{"formula": "Mo2S3Te", "sg": "P3m1", "xc": "HSE06@PBE", "calculated band gap [eV]": 0.72}
{"formula": "Sn2CGe", "sg": "Pmn21", "xc": "DFT-LDA", "density [g/cm³]": 6.464, "mean distance to the nearest neighbour [Å]": 2.274, "lattice constant a [Å]": 3.843, "lattice constant b [Å]": 7.908, "lattice constant c [Å]": 5.445, "mean distance from the Sn site to its first shell of neighbours [Å]": 2.218}
{"formula": "TiNbB2", "sg": "P4/mmm, #123", "case": "at the lattice parameters of TiNbC2", "xc": "PET-MAD-S 1.6 (machine-learned potential)", "bulk modulus [GPa]": 260}
{"formula": "Cd3Hg2S3Se2", "sg": "R3m, #160", "case": "-1.5% isotropic strain within the (0001) plane", "xc": "Stillinger-Weber (force field)", "energy relative to the unstrained cell [meV/atom]": 4.378, "mean in-plane stress, positive in tension [GPa]": -1.825}